Calculated properties

hexagonal V<sub>4</sub>ZnC<sub>2</sub>S (space group P-6m2), neutral antisite Zn on the C sublattice (Zn<sub>C</sub>), periodic cell with 32 atoms | HSE06 hybrid DFT | density of electronic states g(E) within roughly 0.4 eV on either side of the Fermi level: 0.425 states/eV per atom
tetragonal Zr<sub>5</sub>ScSn<sub>2</sub> (space group I4/mmm) | GGA-PBEsol | density of electronic states g(E) within roughly 0.4 eV on either side of the Fermi level: 1.130 states/eV per atom | G<sub>H</sub>: 40.76 GPa | Young's modulus (Voigt–Reuss–Hill average): 108.1 GPa | ω<sub>max</sub>(Γ) of the simulation cell: 216.4 cm-1 | mixing energy relative to Sc<sub>3</sub>Sn and Zr<sub>3</sub>Sn in the Pm-3m structure: -6.636 meV per atom | Voigt-Reuss-Hill Poisson ratio ν<sub>VRH</sub>: 0.326
NiSi (space group Pmmn), Mg substituting for Ni, 1 in 16 | r2SCAN+rVV10 | density of electronic states g(E) within roughly 0.4 eV on either side of the Fermi level: 0.322 states/eV per atom
Zr2TiAl3 (space group P63/mmc), neutral Al-on-Zr antisite, 36-atom cell | r2SCAN meta-GGA | density of electronic states g(E) within roughly 0.4 eV on either side of the Fermi level: 0.788 states/eV per atom
tetragonal CaRhN (space group P4/mmm), C at the N position (CN), 1-in-8 replacement | HSE06 hybrid DFT | density of electronic states g(E) within roughly 0.4 eV on either side of the Fermi level: 0.320 states/eV per atom
monoclinic ordered Sn<sub>0.4</sub>Ge<sub>0.6</sub> (space group C2/m), In at the Ge position (InGe) (site 2 of 3), 1-in-18 replacement | HSE06 hybrid DFT | density of electronic states g(E) within roughly 0.4 eV on either side of the Fermi level: 0.129 states/eV per atom
cubic CrMn<sub>2</sub>Si (space group Fm-3m), Ti at the Mn position (TiMn), 1-in-16 replacement | HSE12s | density of electronic states g(E) within roughly 0.4 eV on either side of the Fermi level: 0.276 states/eV per atom
tetragonal Pd<sub>2</sub>CuAl<sub>4</sub> (space group P4/mmm) | BEEF-vdW | density of electronic states g(E) within roughly 0.4 eV on either side of the Fermi level: 0.300 states/eV per atom
trigonal Hf<sub>3</sub>Ti<sub>3</sub>C<sub>2</sub>N<sub>4</sub> (space group P3m1), Nb at the Hf position (NbHf) (site 2 of 3), 1-in-12 replacement | TM | density of electronic states g(E) within roughly 0.4 eV on either side of the Fermi level: 0.312 states/eV per atom
trigonal HfTa<sub>3</sub>C<sub>2</sub> (space group P-3m1), Nb at the Hf position (NbHf), 1-in-6 replacement | GGA-PBEsol | density of electronic states g(E) within roughly 0.4 eV on either side of the Fermi level: 0.502 states/eV per atom
monoclinic Ta<sub>3</sub>V<sub>2</sub>C<sub>5</sub> (space group C2/m), B at the C position (B<sub>C</sub>) (next to 3 Ta and 3 V), 1-in-15 replacement | r2SCAN meta-GGA | density of electronic states g(E) within roughly 0.4 eV on either side of the Fermi level: 0.360 states/eV per atom
tetragonal Sr<sub>8</sub>Sb<sub>5</sub>Te (space group I-4) | HSE06 hybrid DFT | density of electronic states g(E) within roughly 0.4 eV on either side of the Fermi level: 0.488 states/eV per atom